DFT (PBEsol) predicts that a neutral P vacancy in AlGaNP (R3m) (28-atom cell) has a mean outward displacement of first-shell atoms from the defect site of -0.206 Å and a maximum change in position of a host atom of 0.343 Å.
DFT (PBEsol) gives the neutral strontium vacancy in cubic perovskite SrTiO3 (35-site supercell) a mean outward displacement of first-shell atoms from the defect site of 0.079 Å and a maximum change in position of a host atom of 0.094 Å.